First-principles data

Within RPBE//r2SCAN+rVV10, the reaction O-SiH(NMe2)2* + H2O + H2O → O-SiH(NMe2)(OH)* + HNMe2 + H2O (co-reactant's ligand exchange; following O-H* + SiH(NMe2)3 → O-SiH(NMe2)2* + HNMe2; the grafted Si is bonded to one O of the surface) on α-cristobalite SiO2(101) with 4.9 single silanols per nm² (1.63 nm² cell) (remark: r2SCAN+rVV10 missed its lab check on barriers) is found to have an activation energy with respect to the adsorbed reactant of 1.25 eV, a saddle-point energy relative to the separated reactants of 0.62 eV, a reverse activation barrier measured from the adsorbed final state of 1.17 eV and an overall barrier height, largest energy difference between any state and a later, higher one, counting desorption of 1.25 eV.
The etch step F2(g) → F (on a further Si and a further Si) + F (on a further Si), with the surface's Si-Si parted (the first reaction of F2 near the Si-Ge back bond of (*Ge)(*Si)(*SiH)SiH; Ge in place of one of the site's Si neighbours) on dimer-reconstructed Si(100)-(2×1) surface with each dimer atom capped by one H (1.18 nm² surface cell) was studied in r2SCAN+rVV10 (remark: this method missed its lab check on barriers; another bond may react more easily; no saddle was found), where its barrier height measured from the initial state of the reaction path equals 0.00 eV.